DFT results

We ran TM on the (11-20) surface of BaZrP2 (R-3m) (5.9 Å film) (remark: doubtful: it includes the strain energy of another functional's geometry) and found that its surface energy is 1.1 J m⁻².
When W substituting for Ta in K3ScTa2O9 (P-3m1) (25% W) is calculated with DFT (PBEsol), the average DOS within approximately ±0.4 eV of the Fermi level is 0.479 states/eV per atom.
We ran PBEsol+DMFT on Ni incorporated on the Cu sublattice (Ni_Cu) (site 1 of 2) in kesterite copper zinc tin selenide (1 in every 8 substituted) and found that its max. long-lived d moment (PM state) is 0.917 Bohr magnetons and its largest instantaneous d-shell magnetic moment is 1.038 Bohr magnetons.
When Se substituting for S in CaSO4 (P6422) (1 in 6) is calculated with r2SCAN+D3(BJ), the substitution energy is 3.7 eV.
We ran r2SCAN+rVV10 on the IrO4Ti(1 1 0) surface (I41md) (9.3 Å thick film) (remark: doubtful: it includes the strain energy of another functional's geometry) and found that its surface energy is 1.8 J m⁻².
We ran MS-PBEl on Sn incorporated on the In sublattice (Sn_In) (site 2 of 5) in In7MgSr2 (P-4m2) (1 in every 28 substituted) and found that its average DOS within approximately ±0.4 eV of the Fermi level is 0.308 states/eV per atom.
When a neutral Ta-site vacancy (V_Ta) in Cu4IrTa (F-43m) (periodic cell with 24 atoms) is calculated with DFT (PBEsol), the average DOS within approximately ±0.4 eV of the Fermi level is 0.558 states/eV per atom.
When neutral antisite Sn on the Au sublattice (Sn_Au) in AuCuNi3Sn2 (P1) (periodic cell with 35 atoms) is calculated with hybrid DFT (HSE06), the average DOS within approximately ±0.4 eV of the Fermi level is 0.424 states/eV per atom.
When the MoNi8(1 0 0) surface (I4/mmm) (14.9 Å thick film) is calculated with HISS (remark: doubtful: it includes the strain energy of another functional's geometry), the surface energy is 2.5 J m⁻².
When C incorporated on the N sublattice (C_N) (next to 6 Nb) in MoN4Nb3 (P-6m2) (1 in every 16 substituted) is calculated with MACE-MPA-0 (machine-learned potential), the substitution energy is 1.0 eV.
In experiments on ScCuO2 (phase not stated), the optical gap is 3.3 eV. When 2H-ScCuO2 (P63/mmc) is calculated with r2SCAN+rVV10, the calculated max. energy gap near EF is 2.552 eV and the calculated energy gap between occupied and unoccupied states is 2.552 eV.
When Ir incorporated on the Sn sublattice (Ir_Sn) in D019 SnTi3 (P63/mmc) (1 in every 6 substituted) is calculated with DFT (PBEsol), the average DOS within approximately ±0.4 eV of the Fermi level is 1.221 states/eV per atom.
We ran DFT (r2SCAN) on neutral Ar in an interstitial position (Ar_i) in BaHf4S8 (R-3m) (26-atom cell, μi = μi(pure element)) and found that its E_f is 0.5 eV.
When the AsIn3P2(1 0 0) surface (Pmn21) (4.2 Å thick film) is calculated with hybrid DFT (HSE06), the ionisation energy is 5.7 eV.
When Mn substituting for B in wurtzite BP (P63mc) (1 in 36) is calculated with DFT (PBEsol), the calculated energy gap between occupied and unoccupied states is 0.000 eV.
We ran hybrid DFT (HSE06) on CaCsF2H (P4/mmm) and found that its compression modulus is 39 GPa.
When Ir substituting for Cu (site 1 of 2) in Cu3Nb2O8 (P-1) (1 in 6) is calculated with AK13 (remark: not the ground state), the total spin moment per cell is 4.003 Bohr magnetons and the max. atomic spin moment ms is 0.615 Bohr magnetons.
We ran PBEsol+SOC on neutral H in an interstitial position (H_i) in BaO5SiZr (C2/c) (periodic cell with 32 atoms) (remark: doubtful: differences from other cells or methods may come from unequal k-meshes, smearings or other settings) and found that its max. atomic spin moment ms is 0.287 Bohr magnetons.
As measured, undoped Nb2O5 (phase not stated) has a band gap of 3.48 eV. When Ni substituting for Nb in Nb2O5 (P-1) (1 in 8) is calculated with HISS (remark: doubtful), the calculated max. energy gap near EF is 1.494 eV.
We ran r2SCAN+rVV10 on the CoIr6Ru5(0 0 1) surface (Immm) (11.3 Å thick film) and found that its electron work function is 5.3 eV.
We ran hybrid DFT (HSE06) on Mg3Hf3Zr (P63/m) (remark: doubtful: it includes the strain energy of another functional's geometry) and found that its enthalpy of formation is 0.1 eV atom⁻¹.
We ran HSEsol+SOC on the (100) surface of LuPtAl (Pnma) (10.0 Å film) and found that its calculated band-gap energy is 0.0 eV.
We ran DFT (PBEsol) on a neutral N-site vacancy (V_N) (site 1 of 4) in Al3N2P (Cm) (periodic cell with 36 atoms) (remark: doubtful) and found that its total spin moment per cell is 0.110 Bohr magnetons and its max. atomic spin moment ms is 0.007 Bohr magnetons.
When La4Ir4Zn3Pd (P2/m) is calculated with PET-OMAD-S (machine-learned potential), the compression modulus is 127 GPa.
We ran BEEF-vdW on the (001) surface of AuSn3Sb (P21/c) (17.8 Å film) (remark: doubtful: it includes the strain energy of another functional's geometry) and found that its surface energy is 0.3 J m⁻².
We ran hybrid DFT (HSE06) on a neutral P-site vacancy (V_P) (next to 6 Pd and 3 Sc) in PPdSc (P31m) (27-atom cell, μi = μi(pure element)) (remark: doubtful: it includes the strain energy of another functional's geometry) and found that its E_f is 2.1 eV.
When Bi substituting for Si in Cu2CdSiSe2Te2 (C2) (1 in 5) is calculated with hybrid DFT (HSE06), the calculated max. energy gap near EF is 0.790 eV and the max. atomic spin moment ms is 0.146 Bohr magnetons.
When the IrTa(1 0 0) surface (Pmma) (13.7 Å thick film) is calculated with hybrid DFT (HSE06), the electron work function is 4.5 eV.
We ran hybrid DFT (HSE06) on AsNpSe (P4/nmm) and found that its max. atomic spin moment ms is 3.589 Bohr magnetons.
We ran DFT (r2SCAN) on the rutile plumbic oxide(0 0 1) surface (5.1 Å thick film) and found that its ionisation energy is 6.6 eV.
When the AgTbTe2(1 0 0) surface (P-421m) (13.9 Å thick film) is calculated with DFT (PBEsol) (remark: not the ground state), the ionisation energy is 5.2 eV.
We ran hybrid DFT (HSE06) on neutral H in an interstitial position (H_i) in As2BaSb (C2/m) (periodic cell with 32 atoms) and found that its average DOS within approximately ±0.4 eV of the Fermi level is 0.213 states/eV per atom.